Calculated properties

Formula; Case; Method; Remark; Quadrupole coupling constant e²qQ/h of ⁷⁵As [MHz]; Asymmetry parameter of the electric-field-gradient (EFG) tensor; Voronoi spin population of the atom [electrons]; Atomic s spin population ρs (PAW sphere) [electrons]; Np↑ − Np↓ in the atom's PAW sphere [electrons]
zincblende GaAs; H interstitial defect, charge 0, spin 1/2, about C3v symmetry, nucleus: As with 4 Ga at 2.44 to 2.45 Å, 8.54 Å from the atom with the most spin, mean of 3 alike; HSE06 hybrid DFT; this charge is never the stable one; -7.71; 0.27; 0.010; 0.002; 0.004